First-principles data

1. ZrRhZn (Cmcm, #63), (001) surface plane, outermost layer a half-occupied layer of Zn, subsurface ZrRh: r2SCAN surface energy 1.78 J/m²
2. C10H12Br4N2Pb (C2/m, #12), (111) surface plane, outermost layer Br, subsurface Br and 2 H: r²SCAN+rVV10 surface energy 0.21 J/m²
3. Zn4CoO5 (P3m1), (11-20) surface, ending in Zn4CoO5 over Zn4CoO5, pattern: 1 of 2 that end so: r²SCAN+U surface energy 1.19 J/m²
4. Ba3YScS6 (R-3c), (12-32) surface, ending in YS (out of Y2S3) over S: r²SCAN+rVV10 surface energy 0.82 J/m²
5. C2H3ClCuN (Pnma, #62), (001) surface plane, outermost layer 2 H, subsurface C: r²SCAN+rVV10 surface energy 0.16 J/m²
6. Mg6In5Sn (Immm), (011) surface, ending in half a plane of Sn over Mg: r2SCAN surface energy 0.67 J/m²
7. 2H-copper aluminum oxide, (21-30) surface plane, outermost layer CuO2, subsurface 2 Al: r2SCAN surface energy 1.44 J/m²
8. CdI2-type cobalt(II) bromide, (0001) surface plane, outermost layer Br, subsurface Co: r²SCAN+U+rVV10 surface energy 0.12 J/m²